Computed values

Q: What does PBEsol+DMFT give for AgRu (#221)?
A: The largest persistent d-electron local moment in the paramagnet is 0.534 Bohr magnetons, the maximum instantaneous local moment of a d shell is 1.697 Bohr magnetons and the quasiparticle mass enhancement factor m*/mb is 1.505.

Q: What does PBEsol+DMFT give for Al2Co2Ti (#160)?
A: The largest persistent d-electron local moment in the paramagnet is 0.384 Bohr magnetons, the maximum instantaneous local moment of a d shell is 1.650 Bohr magnetons and the quasiparticle mass enhancement factor m*/mb is 1.580.